* gaseous InBr: PBE0-D3(BJ) d(In-Br), centre to ligand 2.560 Å, IAO net atomic charge on the central indium atom 0.40 e, net Bader charge on the In center 0.64 e